[HSE06] In3BN3Sb in P3m1, #156: average DOS within approximately ±0.2 eV of the Fermi level = 0.111 states/eV per atom
[SG4] MgScRhPt in P4/nmm, #129: average DOS within approximately ±0.4 eV of the Fermi level = 0.358 states/eV per atom
[HSE06] MgTa2S4 in Imm2, at 4 GPa: calculated minimum direct band gap = 0.981 eV
[GGA-PBEsol] CdHgBe2S4 in I-42m, #121: average volume per atom = 19.0 Å3/atom